{"formula": "NdPtIn", "sg": "P-62m", "case": "(10-11) surface", "xc": "r2SCAN meta-GGA", "γ_surf [J/m^2]": 1.20}
{"formula": "Lu6Ni2Ga(101) surface", "sg": "Immm", "case": "no spin", "xc": "r2SCAN meta-GGA", "γ_surf [J/m^2]": 1.31}
{"formula": "Cu3Al", "sg": "Pmmn", "case": "(121) surface", "xc": "r2SCAN meta-GGA", "γ_surf [J/m^2]": 1.62}
{"formula": "MgIn2GeN4(110) surface", "sg": "I-42m", "xc": "r2SCAN meta-GGA", "γ_surf [J/m^2]": 1.71}
{"formula": "K3Sb", "sg": "P63/mmc", "case": "(10-10) surface", "xc": "r2SCAN meta-GGA", "remark": "may be polar", "γ_surf [J/m^2]": 0.39}
{"formula": "As16S17(010) surface", "sg": "P1", "xc": "r²SCAN+rVV10", "γ_surf [J/m^2]": 0.15}
{"formula": "Ba5V5O14", "sg": "P-3m1", "case": "(11-20) surface", "xc": "r2SCAN meta-GGA", "γ_surf [J/m^2]": 0.92}
{"formula": "anti-Ruddlesden-Popper Ba4Sb2O(110) surface", "sg": "I4/mmm", "xc": "r2SCAN meta-GGA", "γ_surf [J/m^2]": 0.49}
{"formula": "NbSe4(210) surface", "sg": "P4/mcc", "xc": "r2SCAN meta-GGA", "γ_surf [J/m^2]": 0.11}
{"formula": "Ba6ZrO8", "sg": "Fm-3m", "case": "(410) surface", "xc": "r2SCAN meta-GGA", "γ_surf [J/m^2]": 0.58}
{"formula": "inverse perovskite Sc3InN(110) surface", "xc": "r2SCAN meta-GGA", "γ_surf [J/m^2]": 1.86}
{"formula": "Sc2FeRu2Rh3B2", "sg": "Pbam", "case": "(010) surface", "xc": "r2SCAN meta-GGA", "γ_surf [J/m^2]": 2.43}